First-principles data

formula & symmetry & case & functional & remark & result \\
\hline
trigonal Ni2CuIn2(10-10) surface & P-3m1, trigonal & slab thickness = 14.3 Å & N12 & doubtful: it includes the strain energy of another functional's geometry & surface formation energy 1.5 J m-2 \\
MnHfAs2 & P-3m1 & - & DFT-PBEsol & - & N(E) within ~0.4 eV of E_F 0.502 states/eV per atom; spin polarization P close to the Fermi level -10.89 %; largest atomic spin magnetic moment 3.191 μB \\
monoclinic K5H3F2(010) surface & C2/m, monoclinic & slab thickness = 7.7 Å & DFT-r2SCAN & - & E_vac − E_CBM 0.5 eV \\
tetragonal Mn4CoNi15 & P4/mmm, tetragonal & Cu_Mn defect (site 1 of 2), 25% Cu substitution & DFT (LDA) & - & N(E) within ~0.4 eV of E_F 1.327 states/eV per atom; spin polarization P close to the Fermi level -12.98 %; total magnetic moment per cell 18.28 μB; largest atomic spin magnetic moment 3.026 μB \\